* cubic CdSe [F-43m]: DFT (LDA) frequency of the highest optical mode at Γ in the computed cell 192.6 cm^-1
* Heusler AuAgZn₂(110) slab, film thickness 6.6 Å: WC work function 4.72 eV
* C49 ZrSi₂, neutral B interstitial defect (Bᵢ), supercell size: 30 atoms: DFT (r2SCAN) maximum change in position of a host atom 0.269 Å
* CuPt-ordered InAlP₂(11-20) slab, film thickness 6.0 Å: DFT-PBE (remark: doubtful: it includes the strain energy of another functional's geometry) specific surface energy 0.73 J/m2
* BeGeAs₂ [P3m1], neutral antisite As on the Ge sublattice (As_Ge), supercell size: 36 atoms: DFT-PBEsol average outward movement of the atoms coordinating the defect site 0.058 Å, maximum change in position of a host atom 0.062 Å
* CsScBr2Cl [Cmmm], neutral Sc vacancy, under +2.25% of biaxial strain in the (110) plane, 30-atom cell, from the pure elements: DFT-PBEsol energy of formation -0.81 eV
* MgScPtSi [P6₃mc]: DFT (LDA) density of states within about 0.2 eV of the Fermi energy 0.293 states/eV per atom
* In₃PAs₂ [Imm2]: optB88-vdW (remark: doubtful: it includes the strain energy of another functional's geometry) formation energy -0.20 eV atom⁻¹